Computed values

compound; symmetry; system; method; result
orthorhombic B4HN5Na2; Pnma; -; PBEsol; net magnetic moment μ 0.00 μB per atom
RuSi; I4/mmm; -; r2SCAN; "modulus of rigidity 113 GPa; Young's modulus (Y) 293 GPa"
monoclinic BaO5Sn2; C2/c; (100) surface; r2SCAN; "ionization potential (semilocal DFT) 3.93 eV; electron affinity (semilocal DFT) 1.71 eV"
cubic FeGe; -; (100) surface; r2SCAN; work function φ 4.57 eV